Calculated properties

Within HSE06 hybrid DFT, Al7InN8 (space group P-3m1) is found to have an E_onset (α = 10 μm⁻¹) of 6.385 eV, a reflectivity R(λ = 589 nm) of 14.61 %, a 589 nm refractive index of 2.237, a k (589 nm) of 0.000, a 193 nm refractive index of 2.879 and a k (193 nm) of 0.161. Cd3ZnSeTe3 (space group P3m1) was studied in r2SCAN meta-GGA, where its E_onset (α = 10 μm⁻¹) equals 2.566 eV, its reflectivity R(λ = 589 nm) equals 24.87 %, its 589 nm refractive index equals 2.974, its k (589 nm) equals 0.202, its 193 nm refractive index equals 1.618 and its k (193 nm) equals 2.129. Within DFT (PBEsol), Ca2AlBiO6 (space group R3) is found to have an E_onset (α = 10 μm⁻¹) of 2.319 eV, a reflectivity R(λ = 589 nm) of 22.13 %, a 589 nm refractive index of 2.759, a k (589 nm) of 0.206, a 193 nm refractive index of 2.978 and a k (193 nm) of 0.769. Tl2LiAlH6 (space group Fm-3m) was studied in r2SCAN meta-GGA, where its E_onset (α = 10 μm⁻¹) equals 3.505 eV, its reflectivity R(λ = 589 nm) equals 22.11 %, its 589 nm refractive index equals 2.775, its k (589 nm) equals 0.006, its 193 nm refractive index equals 1.212 and its k (193 nm) equals 2.529. Within r2SCAN meta-GGA, AlBiO3 (space group C2/m) (+2% biaxial strain in the (001) plane, other dimensions held) is found to have an E_onset (α = 10 μm⁻¹) of 3.857 eV, a reflectivity R(λ = 589 nm) of 15.95 %, a 589 nm refractive index of 2.330, a k (589 nm) of 0.000, a 193 nm refractive index of 2.036 and a k (193 nm) of 1.379. LuScCu2O2Se2 (space group P4mm) was studied in TASK, where its E_onset (α = 10 μm⁻¹) equals 2.679 eV, its reflectivity R(λ = 589 nm) equals 23.31 %, its 589 nm refractive index equals 2.867, its k (589 nm) equals 0.000, its 193 nm refractive index equals 2.905 and its k (193 nm) equals 1.534. Pb3Te2Br2 (space group C2/m) was studied in HSE06 hybrid DFT, where its E_onset (α = 10 μm⁻¹) equals 2.198 eV, its reflectivity R(λ = 589 nm) equals 37.31 %, its 589 nm refractive index equals 4.122, its k (589 nm) equals 0.260, its 193 nm refractive index equals 0.864 and its k (193 nm) equals 1.340. Within r2SCAN meta-GGA, AgH2OCl (space group Pmma) (biaxial ε_∥ = -1%, (001) plane) is found to have an E_onset (α = 10 μm⁻¹) of 4.410 eV, a reflectivity R(λ = 589 nm) of 9.271 %, a 589 nm refractive index of 1.876, a k (589 nm) of 0.002, a 193 nm refractive index of 1.971 and a k (193 nm) of 0.560. PtN2O2 (space group R-3m) was studied in HSE06+D3(BJ), where its E_onset (α = 10 μm⁻¹) equals 3.913 eV, its reflectivity R(λ = 589 nm) equals 14.47 %, its 589 nm refractive index equals 2.228, its k (589 nm) equals 0.000, its 193 nm refractive index equals 1.651 and its k (193 nm) equals 1.573. AsSeCl (space group P2_1/m) was studied in HSE06+D3(BJ), where its E_onset (α = 10 μm⁻¹) equals 2.803 eV, its reflectivity R(λ = 589 nm) equals 29.56 %, its 589 nm refractive index equals 3.381, its k (589 nm) equals 0.088, its 193 nm refractive index equals 1.174 and its k (193 nm) equals 2.622. Within r2SCAN meta-GGA, InWN3 (space group Pmc2_1) (keeping the YWN3 lattice) is found to have an E_onset (α = 10 μm⁻¹) of 2.098 eV, a reflectivity R(λ = 589 nm) of 37.20 %, a 589 nm refractive index of 4.067, a k (589 nm) of 0.481, a 193 nm refractive index of 2.315 and a k (193 nm) of 1.686. Ag2InGaO4 (space group P312) was studied in DFT (PBEsol), where its E_onset (α = 10 μm⁻¹) equals 2.920 eV, its reflectivity R(λ = 589 nm) equals 21.71 %, its 589 nm refractive index equals 2.744, its k (589 nm) equals 0.032, its 193 nm refractive index equals 1.479 and its k (193 nm) equals 0.781.